DFT results

3C-silicon carbide (F-43m), partner: Al(001) by r2SCAN -> work of adhesion to Al(001) by r2SCAN 2.23 J/m², wetting ratio with Al(001) by r2SCAN 1.04, energy of the interface with Al(001) by r2SCAN 2.04 J/m²